| Compound | Space group | Case | Functional | Remark | Result |
|---|---|---|---|---|---|
| barium hexafluoroiridate(IV) | No. 148 | (11-20) surface | the study of adsorption in HSE06+D4 (starting from r2SCAN's structures) | - | ΔE_ads of H (HSE06-D4) -0.96 eV |
| TaRu2Al2(0 0 1) | No. 139 | - | the study of adsorption in HSE06+D4 (starting from r2SCAN's structures) | - | ΔE_ads of H (HSE06-D4) -0.69 eV; ΔE_ads(CO) at the HSE06-D4 level -1.79 eV; HSE06+D4 adsorption energy difference ΔE_H* − ΔE_CO* 1.10 eV |
| MgTi4C2N3(10-110) | No. 166 | - | the study of adsorption in HSE06+D4 (starting from r2SCAN's structures) | - | ΔE_ads of H (HSE06-D4) -0.61 eV; ΔE_ads of Cl (HSE06-D4) -1.08 eV; E_ads(H) − E_ads(Cl) (HSE06+D4) 0.47 eV |
| CuAg5(0 1 0) | No. 65 | - | the study of adsorption in HSE06+D4 (starting from r2SCAN's structures) | - | ΔE_ads of H (HSE06-D4) 0.05 eV; ΔE_ads(CO) at the HSE06-D4 level -0.25 eV; HSE06+D4 adsorption energy difference ΔE_H* − ΔE_CO* 0.30 eV |
| Cu7Ge(0001) | No. 187 | - | the study of adsorption in HSE06+D4 (starting from r2SCAN's structures) | - | ΔE_ads of H (HSE06-D4) -0.38 eV; ΔE_ads of S (HSE06-D4) -1.36 eV; E_ads(H) − E_ads(S) (HSE06+D4) 0.98 eV |
| CoNi2Si6(0001) | No. 164 | - | the study of adsorption in HSE06+D4 (starting from r2SCAN's structures) | - | ΔE_ads of H (HSE06-D4) 0.00 eV; ΔE_ads of S (HSE06-D4) -0.91 eV; E_ads(H) − E_ads(S) (HSE06+D4) 0.91 eV |
| WAlSi(0 1 0) | No. 43 | - | the study of adsorption in HSE06+D4 (starting from r2SCAN's structures) | - | ΔE_ads of H (HSE06-D4) -0.66 eV; ΔE_ads of N (HSE06-D4) -1.49 eV; E_ads(H) − E_ads(N) (HSE06+D4) 0.83 eV |
| NiCuAl3(10-12) | No. 164 | - | the study of adsorption in HSE06+D4 (starting from r2SCAN's structures) | - | ΔE_ads of H (HSE06-D4) -0.28 eV |
| Ni2Sn5(0 0 1) | No. 129 | - | the study of adsorption in HSE06+D4 (starting from r2SCAN's structures) | - | ΔE_ads of H (HSE06-D4) 0.45 eV |
| fcc platinum(1 1 1) | - | - | the study of adsorption in HSE06+D4 (starting from r2SCAN's structures) | - | ΔE_ads of H (HSE06-D4) -0.71 eV; ΔE_ads(CO) at the HSE06-D4 level -2.27 eV; HSE06+D4 adsorption energy difference ΔE_H* − ΔE_CO* 1.56 eV |
| W6TeI10(01-12) | No. 155 | - | the study of adsorption in HSE06+D4 (starting from r2SCAN+rVV10's structures) | - | ΔE_ads of H (HSE06-D4) -0.18 eV |
| Ni5CuGe2 | I4/mmm | (101) surface | the study of adsorption in HSE06+D4 (starting from r2SCAN's structures) | on one of two sides that nearly tie | ΔE_ads of H (HSE06-D4) -1.02 eV; ΔE_ads(CH3) at the HSE06-D4 level 0.01 eV; HSE06+D4 adsorption energy difference ΔE_H* − ΔE_CH3* -1.03 eV |
| Li2Al2GeTe6 | C2 | (001) surface, slab: large | the study of adsorption in HSE06+D4 (starting from r2SCAN+rVV10's structures) | - | ΔE_ads of H (HSE06-D4) -0.22 eV |
| Mg3WN4(1 0 -1) | No. 13 | slab: large | the study of adsorption in HSE06+D4 (starting from r2SCAN's structures) | - | ΔE_ads of H (HSE06-D4) -0.13 eV |
| NbV3O10(0 0 1) | No. 115 | - | the study of adsorption in HSE06+D4 (starting from r2SCAN+rVV10's structures) | - | ΔE_ads of H (HSE06-D4) -0.99 eV |
| Ti3TaRu3Cu2 | I4mm | (001) surface | the study of adsorption in HSE06+D4 (starting from r2SCAN's structures) | - | ΔE_ads of H (HSE06-D4) -1.15 eV; ΔE_ads(CO) at the HSE06-D4 level -4.90 eV; HSE06+D4 adsorption energy difference ΔE_H* − ΔE_CO* 3.75 eV |
| BaPbBiSbO6(0 0 1) | No. 4 | slab: large | the study of adsorption in HSE06+D4 (starting from r2SCAN's structures) | at this coverage | ΔE_ads of H (HSE06-D4) 0.21 eV |
| Ni9GeIr4Te25(0001) | No. 143 | - | the study of adsorption in HSE06+D4 (starting from r2SCAN's structures) | - | ΔE_ads of H (HSE06-D4) -0.28 eV; ΔE_ads of S (HSE06-D4) -0.59 eV; E_ads(H) − E_ads(S) (HSE06+D4) 0.31 eV |
| TaVSiO7(1 0 0) | No. 198 | - | the study of adsorption in HSE06+D4 (starting from r2SCAN's structures) | - | ΔE_ads of H (HSE06-D4) -2.69 eV |
| La2Pd3Ga7(10-10) | No. 187 | - | the study of adsorption in HSE06+D4 (starting from r2SCAN's structures) | - | ΔE_ads of H (HSE06-D4) -0.49 eV; ΔE_ads(CO) at the HSE06-D4 level -0.94 eV; HSE06+D4 adsorption energy difference ΔE_H* − ΔE_CO* 0.45 eV |
| Nb3Al2C2(1 1 0) | No. 139 | - | the study of adsorption in HSE06+D4 (starting from r2SCAN's structures) | - | ΔE_ads of H (HSE06-D4) -0.56 eV |
| TaPt9Pb2(0001) | No. 164 | - | the study of adsorption in HSE06+D4 (starting from r2SCAN's structures) | - | ΔE_ads of H (HSE06-D4) -0.55 eV; ΔE_ads of S (HSE06-D4) -1.37 eV; E_ads(H) − E_ads(S) (HSE06+D4) 0.83 eV |
| half-Heusler ScRhTe(1 1 0) | - | - | the study of adsorption in HSE06+D4 (starting from r2SCAN+rVV10's structures) | at this coverage | ΔE_ads of H (HSE06-D4) -0.44 eV |
| ScAg5(0001) | No. 189 | - | the study of adsorption in HSE06+D4 (starting from r2SCAN's structures) | - | ΔE_ads of H (HSE06-D4) -0.42 eV; ΔE_ads(CO) at the HSE06-D4 level -1.00 eV; HSE06+D4 adsorption energy difference ΔE_H* − ΔE_CO* 0.58 eV |
| ZnAl2SiAs4 | P2221 | (210) surface | the study of adsorption in HSE06+D4 (starting from r2SCAN's structures) | - | ΔE_ads of H (HSE06-D4) -0.24 eV |
| Ba5Nb3O13 | P63/m | (0001) surface | the study of adsorption in HSE06+D4 (starting from r2SCAN's structures) | - | ΔE_ads of H (HSE06-D4) -2.78 eV |
| gallium(III) nitride(1 1 0) | No. 223 | slab: large | the study of adsorption in HSE06+D4 (starting from r2SCAN's structures) | - | ΔE_ads of H (HSE06-D4) -0.63 eV |
| TaNbC2(0 0 1) | No. 129 | - | the study of adsorption in HSE06+D4 (starting from r2SCAN's structures) | - | ΔE_ads of H (HSE06-D4) 0.09 eV |
| vanadyl arsenate(0 0 1) | No. 85 | slab: large | the study of adsorption in HSE06+D4 (starting from r2SCAN's structures) | - | ΔE_ads of H (HSE06-D4) -0.75 eV |
| Mn17O4(AsO6)2(AsO4)4 | P-1 | (001) surface, slab: large | the study of adsorption in HSE06+D4 (starting from r2SCAN's structures) | - | ΔE_ads of H (HSE06-D4) -1.28 eV |
| Hf2TaC3(0 0 1) | No. 71 | - | the study of adsorption in HSE06+D4 (starting from r2SCAN's structures) | - | ΔE_ads of H (HSE06-D4) -0.19 eV |
| Ni9Pd4SiTe25(0001) | No. 143 | - | the study of adsorption in HSE06+D4 (starting from r2SCAN's structures) | on one of two sides that nearly tie | ΔE_ads of H (HSE06-D4) -0.37 eV; E_ads(H) − E_ads(S) (HSE06+D4) 0.35 eV |